Computed values

Calculations on LiV4O8 (I-4m2, #119) with r2SCAN+U yield a density of 4.00 g/cm³ and an energy above competing phases of 91 meV/atom.

Calculations on CrHF2 (I41/amd) with r2SCAN+U yield a density of 2.58 g/cm³.

Calculations on LiSc2TaC2 (P63/mmc) with DFT (r2SCAN) yield a density of 5.22 g/cm³, a cohesive energy of 6.06 eV/atom and a states at Fermi level of 0.43 per eV per atom.

Calculations on NaBe2(BO3)Cl2 (R32) with r2SCAN+rVV10 yield a density of 2.15 g/cm³, an energy above competing phases of -23 meV/atom and a cohesive energy of 5.48 eV/atom.

Measurements on AgI (F-43m) find a density of 5.683 g/cm³ (miersite (α), 303 K). Measurements on AgI (phase not stated) find a cohesive energy of 108.5 kcal/mol (298 K). Calculations on silver iodide (F-43m, #216) with r2SCAN+rVV10 yield a density of 5.63 g/cm³ and a cohesive energy of 2.56 eV/atom.

Calculations on NiAl2 (I4/mcm, #140) with DFT (PBE) yield a density of 4.45 g/cm³, an energy above competing phases of 56 meV/atom, a cohesive energy of 4.34 eV/atom and a states at Fermi level of 0.43 per eV per atom.

With r2SCAN+rVV10, we obtain for La3SnSe3 (R3c, #161) a density of 6.59 g/cm³, an energy above competing phases of 84 meV/atom, a cohesive energy of 5.37 eV/atom and a states at Fermi level of 0.47 per eV per atom.

With r2SCAN+rVV10, we obtain for SrSiO2Se (Cm, #8) a density of 3.69 g/cm³, an energy above competing phases of 195 meV/atom and a cohesive energy of 5.62 eV/atom.